Relaxed structures from a DFT study of Ir on Ta's site at the 1/2⟨111⟩ 71° mixed dislocation in Ta (Im-3m)

They can include metastable forms and reference structures, such as a clean host or a free molecule. Learned potentials proposed many of the starting structures, and made any amorphous part.

The defect in the dipole's cell (IrTa413), relaxed in PBEsol with the first 225 atoms held:
414
Lattice="30.8487 0 -0.4737 1.2608 27.9065 0.4453 0 0 8.5265" pbc="T T T"
Ta 18.21 3.347 -0.18
Ta 26.488 3.178 -0.105
Ta 22.396 5.496 -0.124
Ta 30.56 5.538 -0.113
Ta 26.447 7.771 -0.126
Ta 18.468 7.927 -0.065
Ta 14.782 10.532 0.032
Ta 14.874 15.332 0.028
Ta 7.152 10.682 0.148
Ta 10.999 13.112 0.087
Ta 3.541 8.005 0.234
Ta 10.897 8.396 0.165
Ta 4.018 3.467 0.433
Ta 8.194 5.916 0.442
Ta 8.321 1.388 0.553
Ta 16.731 1.161 0.71
Ta 12.544 3.618 0.685
Ta 20.988 3.244 0.791
Ta 25.112 5.465 0.83
Ta 16.938 5.655 0.817
Ta 29.119 7.811 0.797
Ta 29.246 3.231 0.864
Ta 21.11 7.844 0.857
Ta 17.312 10.373 0.935
Ta 13.34 8.198 1.018
Ta 13.573 13.009 0.996
Ta 13.613 17.757 0.997
Ta 9.647 20.142 1.04
Ta 13.698 22.417 1.038
Ta 9.606 24.735 1.019
Ta 5.402 26.893 0.951
Ta 6.077 8.172 1.098
Ta 9.707 10.812 1.052
Ta 9.69 15.467 1.05
Ta 13.751 26.983 1.077
Ta 2.459 5.63 1.303
Ta 2.677 1.157 1.415
Ta 6.875 3.611 1.431
Ta 11.108 1.388 1.567
Ta 19.551 1.027 1.691
Ta 15.388 3.482 1.689
Ta 11.217 5.923 1.664
Ta 23.741 3.183 1.763
Ta 27.831 5.48 1.782
Ta 19.676 5.563 1.765
Ta 23.771 7.785 1.788
Ta 19.88 10.25 1.843
Ta 15.867 8.04 1.885
Ta 8.526 8.387 1.937
Ta 16.119 12.861 1.906
Ta 16.213 17.662 1.913
Ta 8.203 26.988 1.936
Ta 12.26 10.707 1.957
Ta 8.401 13.1 2.016
Ta 12.291 15.434 1.957
Ta 8.356 17.796 2.011
Ta 12.322 20.127 1.968
Ta 16.417 22.349 1.992
Ta 8.263 22.433 1.974
Ta 12.353 24.729 1.994
Ta 4.626 10.489 2.079
Ta 16.543 26.885 2.065
Ta 0.925 7.888 2.187
Ta 1.184 3.33 2.306
Ta 5.258 5.752 2.266
Ta 5.515 1.293 2.397
Ta 9.711 3.66 2.478
Ta 13.907 1.295 2.568
Ta 26.488 3.178 2.737
Ta 18.21 3.347 2.662
Ta 22.396 5.496 2.718
Ta 30.56 5.538 2.73
Ta 14.147 5.773 2.69
Ta 26.447 7.771 2.716
Ta 18.468 7.927 2.778
Ta 14.782 10.532 2.874
Ta 10.998 13.112 2.929
Ta 14.874 15.332 2.871
Ta 10.988 17.809 2.925
Ta 14.983 20.069 2.899
Ta 10.982 22.448 2.926
Ta 6.848 24.683 2.892
Ta 10.978 27.022 2.926
Ta 10.897 8.396 3.007
Ta 7.152 10.682 2.99
Ta 15.106 24.668 2.965
Ta 3.541 8.005 3.076
Ta 4.018 3.467 3.275
Ta 8.194 5.916 3.284
Ta 8.321 1.388 3.396
Ta 12.544 3.618 3.527
Ta 16.731 1.161 3.552
Ta 20.988 3.244 3.633
Ta 29.119 7.81 3.639
Ta 29.246 3.231 3.706
Ta 25.112 5.465 3.672
Ta 16.938 5.655 3.659
Ta 21.11 7.844 3.699
Ta 17.312 10.373 3.777
Ta 13.573 13.009 3.838
Ta 13.613 17.757 3.839
Ta 5.402 26.893 3.793
Ta 6.078 8.172 3.94
Ta 13.341 8.199 3.86
Ta 9.707 10.812 3.894
Ta 9.69 15.466 3.893
Ta 9.647 20.142 3.882
Ta 13.698 22.417 3.88
Ta 9.606 24.735 3.861
Ta 13.751 26.983 3.919
Ta 2.459 5.63 4.145
Ta 2.677 1.157 4.257
Ta 6.875 3.611 4.273
Ta 11.108 1.388 4.409
Ta 19.551 1.027 4.533
Ta 15.388 3.482 4.531
Ta 11.216 5.923 4.506
Ta 23.74 3.183 4.605
Ta 27.831 5.48 4.624
Ta 19.676 5.563 4.607
Ta 23.771 7.785 4.63
Ta 15.867 8.04 4.727
Ta 19.88 10.25 4.685
Ta 16.119 12.861 4.748
Ta 8.527 8.387 4.779
Ta 12.26 10.707 4.799
Ta 12.291 15.434 4.799
Ta 16.213 17.662 4.755
Ta 12.322 20.127 4.81
Ta 16.417 22.349 4.834
Ta 8.263 22.433 4.816
Ta 12.353 24.729 4.836
Ta 8.203 26.988 4.778
Ta 4.626 10.489 4.921
Ta 8.401 13.1 4.858
Ta 8.356 17.796 4.853
Ta 16.543 26.885 4.907
Ta 0.925 7.888 5.029
Ta 1.184 3.33 5.148
Ta 5.258 5.752 5.108
Ta 5.515 1.293 5.239
Ta 9.711 3.66 5.32
Ta 13.907 1.295 5.41
Ta 18.21 3.347 5.504
Ta 14.147 5.773 5.532
Ta 26.488 3.178 5.58
Ta 22.396 5.496 5.561
Ta 30.56 5.538 5.572
Ta 26.447 7.771 5.558
Ta 18.468 7.927 5.62
Ta 14.782 10.532 5.716
Ta 14.874 15.332 5.713
Ta 14.984 20.069 5.741
Ta 6.848 24.683 5.734
Ta 10.897 8.396 5.849
Ta 7.152 10.682 5.833
Ta 10.999 13.113 5.771
Ta 10.988 17.809 5.767
Ta 10.982 22.448 5.768
Ta 15.106 24.668 5.807
Ta 10.978 27.022 5.768
Ta 3.541 8.005 5.918
Ta 4.018 3.467 6.117
Ta 8.194 5.916 6.127
Ta 8.321 1.388 6.238
Ta 16.731 1.161 6.394
Ta 12.544 3.618 6.369
Ta 20.988 3.244 6.476
Ta 29.246 3.231 6.548
Ta 25.112 5.465 6.514
Ta 16.938 5.655 6.501
Ta 21.11 7.843 6.541
Ta 29.119 7.811 6.482
Ta 17.312 10.373 6.619
Ta 5.402 26.893 6.635
Ta 13.341 8.198 6.702
Ta 9.707 10.812 6.736
Ta 13.573 13.009 6.68
Ta 9.69 15.467 6.735
Ta 13.613 17.757 6.681
Ta 9.647 20.142 6.724
Ta 13.698 22.417 6.722
Ta 9.606 24.735 6.703
Ta 6.077 8.172 6.782
Ta 13.751 26.983 6.761
Ta 2.459 5.63 6.987
Ta 2.677 1.157 7.099
Ta 6.875 3.611 7.115
Ta 11.108 1.388 7.251
Ta 11.217 5.923 7.347
Ta 19.551 1.027 7.376
Ta 23.741 3.183 7.447
Ta 15.388 3.482 7.373
Ta 19.676 5.563 7.45
Ta 27.831 5.48 7.467
Ta 23.771 7.785 7.473
Ta 19.88 10.25 7.527
Ta 15.867 8.04 7.57
Ta 8.527 8.387 7.621
Ta 12.26 10.707 7.641
Ta 16.119 12.861 7.591
Ta 12.291 15.434 7.642
Ta 16.213 17.662 7.598
Ta 8.203 26.988 7.62
Ta 8.401 13.1 7.7
Ta 8.356 17.796 7.695
Ta 12.322 20.127 7.653
Ta 16.417 22.349 7.676
Ta 8.263 22.433 7.659
Ta 12.353 24.729 7.678
Ta 16.543 26.885 7.75
Ta 4.626 10.49 7.763
Ta 0.925 7.888 7.871
Ta 1.184 3.33 7.99
Ta 5.258 5.752 7.95
Ta 5.515 1.293 8.081
Ta 9.712 3.66 8.162
Ta 13.907 1.295 8.252
Ta 14.147 5.772 8.374
Ta 10.988 17.809 8.61
Ta 14.983 20.069 8.584
Ta 10.982 22.448 8.611
Ta 6.848 24.683 8.577
Ta 15.106 24.668 8.65
Ta 10.978 27.022 8.611
Ta 22.347 0.926 -0.165
Ta 30.35 10.196 -0.191
Ta 30.264 14.943 -0.204
Ta 22.48 10.159 -0.083
Ta 26.4 12.454 -0.135
Ta 22.524 14.916 -0.08
Ta 30.686 1.015 -0.037
Ta 18.662 12.715 -0.027
Ta 7.092 15.406 0.147
Ta 19.146 22.258 0.099
Ta 3.279 12.802 0.207
Ta 23.536 24.297 0.228
Ta 19.36 26.753 0.204
Ta 27.772 26.505 0.359
Ta 27.859 21.946 0.455
Ta 25.225 19.548 0.747
Ta 25.118 0.884 0.827
Ta 25.102 10.107 0.832
Ta 28.999 12.507 0.767
Ta 25.092 14.814 0.825
Ta 28.963 17.198 0.775
Ta 21.219 12.585 0.885
Ta 17.436 15.2 0.94
Ta 21.324 17.393 0.885
Ta 17.625 19.983 0.981
Ta 5.535 22.378 1.027
Ta 1.213 24.435 0.951
Ta 5.829 12.969 1.112
Ta 5.74 17.72 1.105
Ta 1.707 19.915 1.149
Ta 21.925 22.142 1.064
Ta 17.877 24.568 1.093
Ta 2.086 10.32 1.183
Ta 1.965 15.119 1.178
Ta 22.187 26.621 1.188
Ta 26.385 24.228 1.271
Ta 30.565 26.607 1.361
Ta 30.832 22.144 1.488
Ta 27.734 10.119 1.744
Ta 27.683 14.815 1.738
Ta 31.474 17.434 1.669
Ta 27.889 0.92 1.819
Ta 23.801 12.488 1.799
Ta 23.844 17.23 1.801
Ta 27.59 19.483 1.758
Ta 19.981 15.057 1.85
Ta 20.231 19.873 1.879
Ta 4.057 24.585 1.925
Ta 4.321 20.028 2.044
Ta 0.727 12.634 2.145
Ta 4.516 15.278 2.082
Ta 24.851 21.987 2.076
Ta 20.695 24.435 2.065
Ta 24.991 26.517 2.184
Ta 29.208 24.277 2.322
Ta 30.271 14.938 2.644
Ta 30.007 19.735 2.65
Ta 22.346 0.928 2.678
Ta 30.351 10.193 2.651
Ta 26.399 12.451 2.705
Ta 26.393 17.118 2.702
Ta 30.687 1.018 2.806
Ta 22.48 10.159 2.758
Ta 18.662 12.715 2.816
Ta 22.523 14.917 2.761
Ta 18.784 17.54 2.822
Ta 22.764 19.729 2.753
Ta 2.558 26.754 2.814
Ta 2.789 22.285 2.928
Ta 19.148 22.257 2.94
Ta 3.281 12.8 3.049
Ta 7.092 15.406 2.99
Ta 3.164 17.595 3.047
Ta 6.975 20.104 2.96
Ta 19.361 26.752 3.046
Ta 23.544 24.292 3.07
Ta 27.773 26.511 3.203
Ta 27.876 21.964 3.31
Ta 28.999 12.506 3.611
Ta 28.948 17.217 3.601
Ta 25.228 19.537 3.605
Ta 25.118 0.885 3.67
Ta 25.104 10.106 3.674
Ta 21.219 12.586 3.729
Ta 25.092 14.811 3.666
Ta 21.32 17.39 3.728
Ta 17.435 15.2 3.782
Ta 17.629 19.983 3.824
Ta 1.215 24.439 3.794
Ta 5.743 17.72 3.949
Ta 21.923 22.147 3.902
Ta 5.536 22.378 3.87
Ta 17.878 24.567 3.935
Ta 2.086 10.319 4.025
Ta 5.829 12.969 3.953
Ta 1.967 15.118 4.021
Ta 1.714 19.911 3.991
Ta 22.191 26.617 4.03
Ta 26.382 24.23 4.112
Ta 30.569 26.607 4.204
Ta 30.826 22.147 4.332
Ta 31.47 17.427 4.517
Ta 27.735 10.119 4.588
Ta 23.801 12.487 4.641
Ta 27.693 14.815 4.581
Ta 23.841 17.235 4.644
Ta 27.603 19.473 4.647
Ta 27.89 0.917 4.662
Ta 19.981 15.058 4.693
Ta 20.237 19.876 4.726
Ta 4.056 24.584 4.767
Ta 4.515 15.277 4.924
Ta 4.32 20.028 4.887
Ta 24.823 21.989 4.923
Ta 20.693 24.439 4.907
Ta 0.729 12.638 4.987
Ta 24.995 26.515 5.028
Ta 29.196 24.27 5.164
Ta 22.347 0.927 5.52
Ta 30.352 10.195 5.493
Ta 26.4 12.454 5.548
Ta 30.264 14.945 5.485
Ta 26.37 17.103 5.547
Ta 30.032 19.741 5.51
Ta 30.686 1.016 5.648
Ta 22.481 10.16 5.6
Ta 22.526 14.921 5.603
Ta 22.784 19.735 5.598
Ta 18.662 12.715 5.658
Ta 18.787 17.541 5.666
Ta 2.56 26.755 5.657
Ta 7.092 15.407 5.832
Ta 6.974 20.104 5.802
Ta 2.788 22.285 5.768
Ta 19.147 22.258 5.782
Ta 3.281 12.798 5.893
Ta 3.158 17.597 5.889
Ta 23.541 24.297 5.91
Ta 19.358 26.754 5.888
Ta 27.772 26.507 6.045
Ta 27.909 21.909 6.196
Ta 25.118 0.884 6.512
Ta 25.105 10.108 6.516
Ta 28.998 12.508 6.451
Ta 25.095 14.816 6.516
Ta 28.933 17.238 6.452
Ta 25.28 19.568 6.481
Ta 21.221 12.588 6.57
Ta 17.435 15.2 6.625
Ta 21.323 17.397 6.569
Ta 1.215 24.439 6.633
Ta 17.623 19.983 6.665
Ta 21.916 22.146 6.742
Ta 5.535 22.378 6.711
Ta 5.829 12.97 6.796
Ta 5.74 17.72 6.79
Ta 1.707 19.91 6.84
Ta 17.878 24.568 6.777
Ta 2.085 10.318 6.867
Ta 1.965 15.115 6.861
Ta 22.187 26.621 6.871
Ta 26.389 24.213 6.951
Ta 30.564 26.603 7.046
Ta 30.834 22.149 7.173
Ta 27.734 10.12 7.429
Ta 27.687 14.82 7.424
Ta 31.464 17.432 7.358
Ta 27.889 0.917 7.504
Ta 23.801 12.489 7.483
Ta 19.981 15.059 7.534
Ta 23.853 17.242 7.486
Ir 27.619 19.377 7.453
Ta 20.227 19.876 7.563
Ta 4.055 24.584 7.609
Ta 4.326 20.029 7.729
Ta 20.691 24.438 7.75
Ta 0.727 12.638 7.83
Ta 4.514 15.279 7.767
Ta 24.774 22.025 7.762
Ta 24.995 26.513 7.867
Ta 29.192 24.259 8.007
Ta 29.99 19.736 8.32
Ta 26.401 17.13 8.386
Ta 22.771 19.729 8.432
Ta 18.786 17.541 8.508
Ta 2.559 26.753 8.499
Ta 6.977 20.104 8.645
Ta 2.796 22.286 8.613
Ta 3.163 17.6 8.733

The defect in the dipole's cell (IrTa413), relaxed in PBEsol with the first 222 atoms held:
414
Lattice="30.8487 0 -0.4737 1.2608 27.9065 0.4453 0 0 8.5265" pbc="T T T"
Ta 30.353 10.195 -0.191
Ta 30.56 5.538 -0.113
Ta 26.447 7.771 -0.126
Ta 18.468 7.927 -0.065
Ta 22.48 10.155 -0.084
Ta 14.782 10.532 0.032
Ta 14.874 15.332 0.028
Ta 7.152 10.682 0.148
Ta 10.999 13.112 0.087
Ta 7.092 15.407 0.147
Ta 3.541 8.005 0.234
Ta 10.897 8.396 0.165
Ta 3.28 12.8 0.208
Ta 4.018 3.467 0.433
Ta 8.194 5.916 0.442
Ta 8.321 1.388 0.553
Ta 12.544 3.618 0.685
Ta 25.112 5.465 0.83
Ta 16.938 5.655 0.817
Ta 29.119 7.811 0.797
Ta 25.105 10.104 0.831
Ta 21.11 7.844 0.857
Ta 17.312 10.373 0.935
Ta 13.34 8.198 1.018
Ta 13.573 13.009 0.996
Ta 13.613 17.757 0.997
Ta 9.647 20.142 1.04
Ta 5.534 22.376 1.026
Ta 9.606 24.735 1.019
Ta 5.402 26.893 0.951
Ta 6.077 8.172 1.098
Ta 9.707 10.812 1.052
Ta 5.829 12.969 1.112
Ta 9.69 15.467 1.05
Ta 5.74 17.719 1.105
Ta 13.751 26.983 1.077
Ta 2.086 10.318 1.183
Ta 2.459 5.63 1.303
Ta 2.677 1.157 1.415
Ta 6.875 3.611 1.431
Ta 11.108 1.388 1.567
Ta 15.388 3.482 1.689
Ta 11.217 5.923 1.664
Ta 27.736 10.117 1.745
Ta 27.831 5.48 1.782
Ta 19.676 5.563 1.765
Ta 23.771 7.785 1.788
Ta 19.88 10.25 1.843
Ta 15.867 8.04 1.885
Ta 8.526 8.387 1.937
Ta 16.119 12.861 1.906
Ta 8.203 26.988 1.936
Ta 12.26 10.707 1.957
Ta 8.401 13.1 2.016
Ta 12.291 15.434 1.957
Ta 8.356 17.796 2.011
Ta 12.322 20.127 1.968
Ta 8.263 22.433 1.974
Ta 12.353 24.729 1.994
Ta 4.626 10.489 2.079
Ta 0.728 12.636 2.148
Ta 4.515 15.278 2.082
Ta 0.925 7.888 2.187
Ta 1.184 3.33 2.306
Ta 5.258 5.752 2.266
Ta 5.515 1.293 2.397
Ta 9.711 3.66 2.478
Ta 13.907 1.295 2.568
Ta 30.56 5.538 2.73
Ta 14.147 5.773 2.69
Ta 26.447 7.771 2.716
Ta 30.353 10.195 2.651
Ta 18.468 7.927 2.778
Ta 22.48 10.155 2.758
Ta 14.782 10.532 2.874
Ta 10.998 13.112 2.929
Ta 14.874 15.332 2.871
Ta 10.988 17.809 2.925
Ta 10.982 22.448 2.926
Ta 6.848 24.683 2.892
Ta 10.978 27.022 2.926
Ta 10.897 8.396 3.007
Ta 7.152 10.682 2.99
Ta 7.092 15.407 2.989
Ta 6.974 20.103 2.959
Ta 3.541 8.005 3.076
Ta 3.28 12.8 3.051
Ta 4.018 3.467 3.275
Ta 8.194 5.916 3.284
Ta 8.321 1.388 3.396
Ta 12.544 3.618 3.527
Ta 29.119 7.81 3.639
Ta 25.112 5.465 3.672
Ta 16.938 5.655 3.659
Ta 21.11 7.844 3.699
Ta 25.105 10.104 3.673
Ta 17.312 10.373 3.777
Ta 13.573 13.009 3.838
Ta 13.613 17.757 3.839
Ta 5.402 26.893 3.793
Ta 6.078 8.172 3.94
Ta 13.341 8.199 3.86
Ta 9.707 10.812 3.894
Ta 9.69 15.466 3.893
Ta 5.74 17.719 3.947
Ta 9.647 20.142 3.882
Ta 5.534 22.376 3.869
Ta 9.606 24.735 3.861
Ta 13.751 26.983 3.919
Ta 2.086 10.318 4.026
Ta 5.829 12.969 3.954
Ta 2.459 5.63 4.145
Ta 2.677 1.157 4.257
Ta 6.875 3.611 4.273
Ta 11.108 1.388 4.409
Ta 15.388 3.482 4.531
Ta 11.216 5.923 4.506
Ta 27.831 5.48 4.624
Ta 19.676 5.563 4.607
Ta 23.771 7.785 4.63
Ta 27.736 10.117 4.587
Ta 15.867 8.04 4.727
Ta 19.88 10.25 4.685
Ta 16.119 12.861 4.748
Ta 8.527 8.387 4.779
Ta 12.26 10.707 4.799
Ta 12.291 15.434 4.799
Ta 12.322 20.127 4.81
Ta 8.263 22.433 4.816
Ta 12.353 24.729 4.836
Ta 8.203 26.988 4.778
Ta 4.626 10.489 4.921
Ta 8.401 13.1 4.858
Ta 4.515 15.278 4.924
Ta 8.356 17.796 4.853
Ta 0.925 7.888 5.029
Ta 0.728 12.636 4.99
Ta 1.184 3.33 5.148
Ta 5.258 5.752 5.108
Ta 5.515 1.293 5.239
Ta 9.711 3.66 5.32
Ta 13.907 1.295 5.41
Ta 14.147 5.773 5.532
Ta 30.353 10.195 5.493
Ta 30.56 5.538 5.572
Ta 26.447 7.771 5.558
Ta 18.468 7.927 5.62
Ta 22.48 10.155 5.601
Ta 14.782 10.532 5.716
Ta 14.874 15.332 5.713
Ta 6.848 24.683 5.734
Ta 10.897 8.396 5.849
Ta 7.152 10.682 5.833
Ta 10.999 13.113 5.771
Ta 7.092 15.407 5.831
Ta 10.988 17.809 5.767
Ta 6.974 20.103 5.801
Ta 10.982 22.448 5.768
Ta 10.978 27.022 5.768
Ta 3.541 8.005 5.918
Ta 3.28 12.8 5.893
Ta 4.018 3.467 6.117
Ta 8.194 5.916 6.127
Ta 8.321 1.388 6.238
Ta 12.544 3.618 6.369
Ta 25.112 5.465 6.514
Ta 16.938 5.655 6.501
Ta 21.11 7.843 6.541
Ta 29.119 7.811 6.482
Ta 25.105 10.104 6.515
Ta 17.312 10.373 6.619
Ta 5.402 26.893 6.635
Ta 13.341 8.198 6.702
Ta 9.707 10.812 6.736
Ta 13.573 13.009 6.68
Ta 9.69 15.467 6.735
Ta 13.613 17.757 6.681
Ta 9.647 20.142 6.724
Ta 5.534 22.376 6.711
Ta 9.606 24.735 6.703
Ta 6.077 8.172 6.782
Ta 5.829 12.969 6.796
Ta 5.74 17.719 6.789
Ta 13.751 26.983 6.761
Ta 2.086 10.318 6.868
Ta 2.459 5.63 6.987
Ta 2.677 1.157 7.099
Ta 6.875 3.611 7.115
Ta 11.108 1.388 7.251
Ta 11.217 5.923 7.347
Ta 15.388 3.482 7.373
Ta 19.676 5.563 7.45
Ta 27.736 10.117 7.43
Ta 27.831 5.48 7.467
Ta 23.771 7.785 7.473
Ta 19.88 10.25 7.527
Ta 15.867 8.04 7.57
Ta 8.527 8.387 7.621
Ta 12.26 10.707 7.641
Ta 16.119 12.861 7.591
Ta 12.291 15.434 7.642
Ta 8.203 26.988 7.62
Ta 8.401 13.1 7.7
Ta 8.356 17.796 7.695
Ta 12.322 20.127 7.653
Ta 8.263 22.433 7.659
Ta 12.353 24.729 7.678
Ta 4.626 10.49 7.763
Ta 0.728 12.636 7.832
Ta 4.515 15.278 7.767
Ta 0.925 7.888 7.871
Ta 1.184 3.33 7.99
Ta 5.258 5.752 7.95
Ta 5.515 1.293 8.081
Ta 9.712 3.66 8.162
Ta 13.907 1.295 8.252
Ta 14.147 5.772 8.374
Ta 10.988 17.809 8.61
Ta 6.974 20.103 8.643
Ta 10.982 22.448 8.611
Ta 6.848 24.683 8.577
Ta 10.978 27.022 8.611
Ta 22.34 0.932 -0.165
Ta 18.208 3.348 -0.18
Ta 30.26 14.938 -0.195
Ta 26.488 3.173 -0.106
Ta 22.397 5.496 -0.124
Ta 26.399 12.454 -0.134
Ta 22.529 14.92 -0.084
Ta 26.382 17.134 -0.119
Ta 30.688 1.015 -0.037
Ta 18.662 12.713 -0.027
Ta 19.163 22.251 0.095
Ta 23.534 24.294 0.216
Ta 19.358 26.75 0.197
Ta 27.838 21.979 0.443
Ta 27.762 26.509 0.356
Ta 16.729 1.161 0.709
Ta 25.114 0.885 0.828
Ta 20.988 3.246 0.79
Ta 28.997 12.506 0.77
Ta 25.095 14.822 0.832
Ta 28.943 17.217 0.767
Ta 25.221 19.608 0.764
Ta 29.245 3.227 0.864
Ta 21.222 12.584 0.885
Ta 17.436 15.199 0.939
Ta 21.32 17.384 0.884
Ta 17.632 19.984 0.976
Ta 13.699 22.415 1.038
Ta 1.213 24.438 0.955
Ta 21.942 22.143 1.076
Ta 17.889 24.56 1.09
Ta 1.964 15.112 1.179
Ta 1.705 19.906 1.154
Ta 22.179 26.619 1.181
Ta 26.382 24.261 1.285
Ta 30.566 26.609 1.361
Ta 30.815 22.153 1.486
Ta 19.55 1.03 1.69
Ta 27.685 14.818 1.746
Ta 31.472 17.419 1.68
Ta 27.892 0.922 1.823
Ta 23.741 3.183 1.762
Ta 23.803 12.486 1.799
Ta 19.982 15.054 1.85
Ta 23.848 17.242 1.792
Ta 27.582 19.512 1.809
Ta 16.217 17.661 1.911
Ta 20.241 19.875 1.87
Ta 4.055 24.581 1.924
Ta 4.319 20.027 2.046
Ta 16.42 22.346 1.991
Ta 24.85 22.043 2.093
Ta 20.701 24.434 2.06
Ta 16.542 26.883 2.063
Ta 24.978 26.524 2.179
Ta 29.2 24.291 2.325
Ta 30.261 14.939 2.646
Ta 22.345 0.935 2.676
Ta 26.489 3.177 2.737
Ta 18.209 3.348 2.661
Ta 22.396 5.496 2.718
Ta 26.4 12.453 2.709
Ta 26.387 17.125 2.727
Ta 22.781 19.722 2.724
Ta 30.025 19.731 2.668
Ta 30.691 1.016 2.807
Ta 18.663 12.715 2.815
Ta 22.529 14.913 2.756
Ta 18.786 17.538 2.815
Ta 2.561 26.752 2.815
Ta 14.986 20.067 2.899
Ta 2.778 22.283 2.926
Ta 19.163 22.253 2.944
Ta 3.16 17.594 3.048
Ta 15.107 24.665 2.965
Ta 19.355 26.754 3.039
Ta 23.536 24.3 3.064
Ta 27.772 26.526 3.206
Ta 27.818 21.992 3.287
Ta 16.727 1.162 3.55
Ta 20.988 3.246 3.634
Ta 28.997 12.506 3.612
Ta 28.942 17.219 3.61
Ta 25.218 19.586 3.625
Ta 25.116 0.888 3.672
Ta 29.246 3.227 3.708
Ta 21.222 12.581 3.726
Ta 25.096 14.82 3.678
Ta 21.323 17.382 3.724
Ta 17.435 15.199 3.781
Ta 17.631 19.98 3.818
Ta 1.213 24.437 3.793
Ta 21.964 22.129 3.911
Ta 13.699 22.415 3.88
Ta 17.889 24.56 3.935
Ta 1.963 15.113 4.022
Ta 1.705 19.908 3.999
Ta 22.175 26.632 4.022
Ta 26.359 24.242 4.119
Ta 30.569 26.61 4.207
Ta 30.809 22.153 4.322
Ta 19.547 1.03 4.53
Ta 31.47 17.419 4.522
Ta 23.743 3.181 4.605
Ta 23.803 12.487 4.642
Ta 27.684 14.82 4.59
Ta 23.849 17.223 4.635
Ta 27.887 0.918 4.661
Ta 19.98 15.048 4.689
Ta 27.579 19.516 4.662
Ta 20.228 19.871 4.711
Ta 16.217 17.661 4.755
Ta 16.422 22.346 4.832
Ta 4.056 24.582 4.766
Ta 4.32 20.027 4.886
Ta 20.702 24.427 4.902
Ta 16.543 26.882 4.906
Ta 24.808 22.056 4.974
Ta 24.988 26.519 5.031
Ta 29.193 24.287 5.169
Ta 22.346 0.927 5.519
Ta 18.21 3.347 5.505
Ta 30.26 14.936 5.488
Ta 30.022 19.735 5.511
Ta 30.687 1.015 5.648
Ta 26.49 3.176 5.58
Ta 22.396 5.495 5.56
Ta 26.399 12.452 5.551
Ta 22.527 14.915 5.601
Ta 26.377 17.144 5.57
Ta 22.745 19.667 5.557
Ta 18.663 12.714 5.657
Ta 18.786 17.535 5.658
Ta 14.986 20.067 5.741
Ta 2.561 26.752 5.658
Ta 2.779 22.284 5.768
Ta 19.168 22.252 5.784
Ta 15.107 24.665 5.807
Ta 3.16 17.594 5.889
Ta 23.51 24.335 5.895
Ta 19.36 26.749 5.883
Ta 27.762 26.51 6.048
Ta 27.893 21.979 6.138
Ta 16.728 1.16 6.393
Ta 28.943 17.213 6.447
Ta 25.118 0.887 6.512
Ta 20.989 3.243 6.475
Ta 29.246 3.228 6.549
Ta 28.997 12.506 6.454
Ta 25.094 14.822 6.518
Ta 25.187 19.661 6.504
Ta 21.223 12.583 6.569
Ta 17.435 15.199 6.623
Ta 21.319 17.373 6.575
Ta 1.211 24.436 6.638
Ta 17.631 19.982 6.661
Ta 22.005 22.115 6.747
Ta 13.699 22.415 6.722
Ta 1.709 19.907 6.841
Ta 17.888 24.559 6.774
Ta 1.963 15.113 6.864
Ta 22.18 26.615 6.872
Ta 26.322 24.188 6.973
Ta 30.568 26.607 7.046
Ta 30.814 22.151 7.17
Ta 19.547 1.028 7.373
Ta 23.742 3.18 7.446
Ta 27.683 14.82 7.43
Ta 31.472 17.42 7.365
Ta 27.888 0.914 7.504
Ta 23.803 12.487 7.484
Ta 19.981 15.051 7.533
Ta 23.847 17.252 7.481
Ta 27.595 19.479 7.477
Ta 16.216 17.661 7.596
Ta 20.238 19.872 7.553
Ta 4.054 24.581 7.608
Ta 4.319 20.027 7.729
Ta 16.422 22.345 7.675
Ta 20.711 24.415 7.742
Ta 16.542 26.882 7.747
Ir 24.814 22.139 7.828
Ta 24.981 26.514 7.868
Ta 29.192 24.28 8.012
Ta 22.762 19.725 8.421
Ta 30.017 19.737 8.357
Ta 18.786 17.539 8.501
Ta 2.562 26.753 8.5
Ta 14.988 20.067 8.583
Ta 2.778 22.283 8.61
Ta 15.109 24.665 8.649
Ta 3.16 17.593 8.732
